Crystal & Space group & Case & Theory & Remark & Eigenvalue of A(²⁹Si) closest to zero [MHz] & ²⁹Si principal hyperfine coupling constant (intermediate in magnitude) [MHz] & Largest-magnitude principal value of the ²⁹Si hyperfine tensor [MHz] \\
\hline
diamond cubic silicon & Fd$\bar{3}$m & nickel substitutional, charge -1, spin 1/2, about Cs symmetry, nucleus: Si with 1 Ni at 2.24 Å and 3 Si at 2.30 to 2.38 Å, 2.24 Å from the atom with the most spin & DFT-HSE06 & not the lowest state that a search found; the ground state is unsure; the isotropic part lacks core polarization & 12.5 & 13.8 & 16.6 \\
4H-silicon carbide & P6$_3$mc & hydrogen interstitial defect paired with chlorine replacing carbon, 4H polytype, charge -1, spin 1/2, on the hexagonal site of C, about C1 symmetry, nucleus: Si with 3 C at 1.83 to 1.84 Å, 1 Cl at 2.47 Å and 2 Si at 2.64 Å, with the most spin & DFT-HSE06 & the isotropic part lacks core polarization & -59.2 & -59.3 & -190 \\
α-quartz silica & - & hydrogen interstitial defect paired with carbon replacing oxygen, charge 0, spin 1/2, about C1 symmetry, nucleus: Si with 3 O at 1.61 to 1.62 Å and 1 C at 1.80 Å, 1.8 Å from the atom with the most spin, mean of 2 alike & DFT-HSE06 & the isotropic part lacks core polarization & 46.2 & 50.8 & 52.9 \\
β-silicon nitride & - & nitrogen vacancy paired with antisite silicon on the nitrogen sublattice, charge -3, spin 1/2, on the N site with 3 Si at a mean 1.74 Å and the N site with 3 Si at a mean 1.74 Å, about C1 symmetry, nucleus: Si with 3 Si at 2.18 to 2.20 Å, part of the defect, 3.39 Å from the atom with the most spin & DFT-HSE06 & the isotropic part lacks core polarization & 18.2 & 19.8 & 26.7 \\